DFT results

| formula | symmetry | system | method | remark | result |
|---|---|---|---|---|---|
| (11$\bar{2}$0)-oriented CaLaPTe surface | R3m, #160 | 15.1 Å slab | hybrid DFT (HSE06) | - | conduction band minimum below the vacuum level 2.97 eV |
| IrNi$_{3}$Ge$_{2}$ | Pmc2$_{1}$, #26 | Ga$_{\mathrm{Ge}}$ (next to 4 Ir and 5 Ni), substitution level 1/8 | HISS | - | density of electronic states g(E) within roughly 0.4 eV on either side of the Fermi level 0.244 states/eV per atom |
| BaNiGe2 | R-3m | (10-10) surface, 11.7 Å film | hybrid DFT (HSE06) | doubtful | vacuum work function 3.36 eV |
| LuO$_{2}$ | C2/m, #12 | - | MACE-MPA-0+D3(BJ) (machine-learned potential) | - | Hill shear modulus 70.87 GPa; Young's modulus (Voigt–Reuss–Hill average) 187.6 GPa; VRH Poisson's ratio 0.324; longitudinal wave speed c$_{L}$ in a polycrystal 5.337 km s⁻¹; shear sound speed (polycrystalline) 2.725 km s⁻¹; θ$_{D}$ from elastic constants 397.0 K |
| Nb2Pd9Zn | P4/mmm | neutral Pd-on-Nb antisite, 24-atom cell, from the pure elements | DFT (r2SCAN) | - | defect formation enthalpy ΔH$_{f}$ 1.49 eV |
| (100)-oriented AgHg$_{2}$AlSe$_{4}$ surface | I$\bar{4}$2m, #121 | 9.0 Å slab | PBEsol+D3 | - | ionization potential 5.70 eV |
| La2Pd6BSn | C2/m | neutral Sn interstitial, 30-atom cell | HISS | - | density of electronic states g(E) within roughly 0.4 eV on either side of the Fermi level 0.362 states/eV per atom |
| akimotoite (MgSiO$_{3}$) | - | Mn$_{\mathrm{Si}}$, substitution level 1/8 | hybrid DFT (HSE06) | doubtful: it includes the strain energy of another functional's geometry | substitution energy E$_{sub}$ 3.35 eV |
| InGa$_{4}$Al$_{3}$N$_{8}$ | Cm, #8 | Mg$_{\mathrm{Al}}$ (site 3 of 3), substitution level 1/9 | DFT (LDA) | doubtful: the moment doesn't fit the electron count, so bands are partly filled on this k-mesh | theoretical max. energy gap near E$_{F}$ 1.945 eV; theoretical E$_{LUMO}$ − E$_{HOMO}$ 0.000 eV |
| (110)-oriented Ir$_{4}$CuAl$_{5}$ surface | P4/mmm, #123 | 6.3 Å slab | SOGGA | - | theoretical E$_{gap}$ 0.00 eV |
| InGa2AlAs4 | Pm | Ge substituting for Ga (site 2 of 2), 1 in 8 | PET-MAD-S 1.6 (machine-learned potential) | - | substitution energy E$_{sub}$ 0.96 eV |
| In$_{3}$Ga$_{3}$SSe$_{5}$ | - | ultrathin sheet | DFT (r2SCAN) | doubtful | ionization potential 6.07 eV |
| SrMg$_{2}$PtSi | I4mm, #107 | Ag$_{\mathrm{Pt}}$, substitution level 1/5 | hybrid DFT (HSE06) | - | substitution energy E$_{sub}$ 1.69 eV |
| YPdBC | - | slab model of the (100) surface, ~9 Å thick, indexed on the ordered crystal's axes | hybrid DFT (HSE06) | - | vacuum work function 3.51 eV |
| (010)-oriented Ti$_{5}$TaN$_{6}$ surface | C2/m, #12 | 13.5 Å slab | r2SCAN+D3(BJ)-ATM+SOC | doubtful: it includes the strain energy of another functional's geometry | surface energy 3.06 J/m² |
| Ge2SbS3 | P21/m | sheet, 2 layers | r2SCAN+rVV10 | - | nearest-neighbor distance averaged over all atoms 2.397 Å; vertical height h between the lowest and highest atoms 10.76 Å; avg. interlayer spacing 6.040 Å |